[r2SCAN] tungsten (space group Im-3m, No. 229), ordered alloy with lead at a site fraction x = 1/16 on the tungsten sublattice, neutral W15Pb cell of symmetry Pm-3m, in tension along [100], other stresses relaxed: distance between the W-W neighbours that the load stretches most (at 0% tensile strain) = 3.264 Å, distance between the W-W neighbours that the load stretches most (at 1% tensile strain) = 3.301 Å, distance between the W-W neighbours that the load stretches most (at 2.5% tensile strain) = 3.357 Å, distance between the W-W neighbours that the load stretches most (at 5% tensile strain) = 3.453 Å, distance between the W-W neighbours that the load stretches most (at 7.5% tensile strain) = 3.551 Å, distance between the W-W neighbours that the load stretches most (at 10% tensile strain) = 3.653 Å